First-principles data

hybrid DFT (HSE06) gives the (110) surface of BaCaAu2 (space group P4/mmm) (8.0 Å film) (remark: doubtful: it includes the strain energy of another functional's geometry) a specific surface energy of 0.5 J m⁻². B1WC gives monoclinic ordered ZnS0.75Se0.25 (space group Cm, no. 8) a median energy of optical transitions of 7.099 eV. optB88-vdW predicts that a neutral vacant N site (site 4 of 4) in monoclinic YSc4GaN6 (space group P2/m, no. 10) (calculated in a cell of 24 atoms) has a computed widest band gap in the vicinity of the Fermi level of 0.420 eV and a computed E_LUMO − E_HOMO of 0.000 eV. DFT (PBEsol) gives a (11-20)-oriented surface of hexagonal CrIr (space group P-6m2, no. 187) (slab thickness = 4.0 Å) a net spin moment of 0.1 Bohr magnetons per atom. optB88-vdW predicts that Rb at the Cs position in tetragonal Cs2PdH2 (space group I4/mmm, no. 139) (1 out of 10) has a computed widest band gap in the vicinity of the Fermi level of 1.332 eV and a computed E_LUMO − E_HOMO of 1.332 eV. DFT (r2SCAN) gives monoclinic La6P3As2Bi (space group C2/m, no. 12) a lattice parameter a of 19.16 Å, a b-axis lattice constant of 4.376 Å and a lattice parameter c of 8.817 Å. DFT-LDA predicts that a neutral vacant O site (site 2 of 4) in triclinic silver(II) sulphate (space group P-1, no. 2) (calculated in a cell of 36 atoms) has a mean density of states in a window of roughly ±0.4 eV centred on EF of 0.284 states/eV per atom. DFT (PBEsol) predicts that a (100) film of Hf4TiC5 (about 7 Å thick ({310} on the underlying cubic axes), with Ge for the outermost C) has a vacuum work function of 3.8 eV. MACE-MPA-0 (machine-learned potential) predicts that Li at the Si position in C40 chromium disilicide (space group P6222, no. 180) (1 out of 18) has a substitution energy of 0.8 eV. hybrid DFT (HSE06) predicts that Ca substituting for Li (site 1 of 2) in hexagonal LiO (space group P63/mmc) (1 in 36) has a substitution energy of 1.5 eV. DFT (r2SCAN) gives Hg at the Al position in monoclinic Ga2AlAsSe3 (space group Cm, no. 8) (1 out of 6) a lattice parameter a of 13.21 Å, a b-axis lattice constant of 3.875 Å, a lattice parameter c of 6.866 Å, an average nearest-neighbor distance at the 4-coordinate dopant site of 2.642 Å and a ΔV_atom/V_atom of 0.844 %. optPBE-vdW gives a (11-20)-oriented surface of rhombohedral ordered Cd0.8Zn0.2Se (space group R3m, no. 160) (slab thickness = 4.2 Å) an IP of 5.9 eV. r²SCAN+D4 predicts that a (0 0 1)-oriented surface of cubic AgAl (space group Fd-3m, no. 227) (slab thickness = 10.0 Å) has a specific surface energy of 1.3 J m⁻². TM gives the (100) surface of BaAu2GaGe (space group P4/nmm) (9.2 Å film) (remark: doubtful: it includes the strain energy of another functional's geometry) a specific surface energy of 0.9 J m⁻². hybrid DFT (HSE06) gives a (11-20)-cut slab of magnesium carbodiimide (approximately 8 Å thick) an IP of 6.0 eV. CAM-B3LYP predicts that tetragonal BeCu2SiS4 (space group I-42m, no. 121) has a computed widest band gap in the vicinity of the Fermi level of 5.747 eV and a computed E_LUMO − E_HOMO of 5.747 eV. DFT (r2SCAN) gives Ru at the Cu position in stannite-type copper zinc tin selenide (1 out of 8) a substitution energy of 2.0 eV. EAM (force field) predicts that tetragonal ordered Zr0.5Ti0.5Fe (space group P4/mmm, no. 123) has a volume per atom of 15 Å3/atom. DFT (r2SCAN) predicts that S at the Se position in a sheet of TeSe2 (1 out of 24) has a conduction band minimum below the vacuum level of 3.7 eV. PET-OMat-S (machine-learned potential) predicts that Cd5Se3Te2 (space group I-4m2) has a volume per atom of 32 Å3/atom. hybrid DFT (HSE06) gives As at the O position in alpha-silver aluminium oxide (1 out of 14) a substitution energy of 7.2 eV. optPBE-vdW gives a neutral Mo-on-Al antisite (next to 8 Al and 4 Mo) in orthorhombic Mo4NiCuAl10 (space group Pmmm, no. 47) (32-atom supercell, referenced to the pure elements) (remark: doubtful: it includes the strain energy of another functional's geometry) a defect formation enthalpy ΔHf of 1.3 eV. BEEF-vdW gives a (10-10)-oriented surface of hexagonal YbNiAl (space group P-62m, no. 189) (slab thickness = 17.1 Å) (remark: 4f levels left out) a computed electronic band gap of 0.0 eV. rVV10+U gives rhombohedral NaLiMgCoF6 (space group R3, no. 146) a maximum site-projected spin moment of 2.839 Bohr magnetons. DFT (PBEsol) gives Hg at the Ag position (site 1 of 3) in monoclinic Y3Ag4InS8 (space group C2/m, no. 12) (1 out of 8) a computed widest band gap in the vicinity of the Fermi level of 0.879 eV and a computed E_LUMO − E_HOMO of 0.000 eV. HSEsol gives a neutral Pd-on-La antisite (next to 12 Si) in hexagonal La2PdSi3 (space group P6/mmm, no. 191) (calculated in a cell of 24 atoms) a mean density of states in a window of roughly ±0.4 eV centred on EF of 0.362 states/eV per atom. DFT (r2SCAN) gives a (11-20)-oriented surface of rhombohedral CuHfNS (space group R-3m, no. 166) (slab thickness = 7.2 Å) a specific surface energy of 1.1 J m⁻². SevenNet-0 (machine-learned potential) gives Rb3RhCl2F4 (space group C2/m) (remark: doubtful: the cell and its end members may not have kept one structure) an energy relative to the composition-weighted average of Rb3RhCl6 and Rb3RhF6 in their P-3m1 forms of 29.17 meV atom⁻¹. hybrid DFT (HSE06) gives Ba2SnGe (space group P21/m) a mean density of states in a window of roughly ±0.4 eV centred on EF of 0.365 states/eV per atom. PET-OMat-S (machine-learned potential) gives a neutral Ba-on-Ca antisite in tetragonal BaCaSb (space group P4/nmm, no. 129) (24-atom supercell, referenced to the pure elements) a defect formation enthalpy ΔHf of 0.4 eV. DFT (r2SCAN) predicts that tetragonal Sr2YRh4Sb3 (space group P-4m2, no. 115) (remark: doubtful: the average over energy may be far from the value at the Fermi level itself, and can even change the other way) has a mean density of states in a window of roughly ±0.4 eV centred on EF of 0.618 states/eV per atom. DFT (r2SCAN) gives a neutral vacant Ca site in hexagonal Ca3ZnAl3Ge2 (space group P-62m, no. 189) (27-atom supercell, referenced to the pure elements) a defect formation enthalpy ΔHf of 2.5 eV.